Simulation summary

crystal; space group; theory; energy of mixing from In2GaAl2P5 and B2GaAl2P5 in the R3m structure [meV/atom]
InBGaAl2P5; R3m, no. 160; PBEsol; 61.75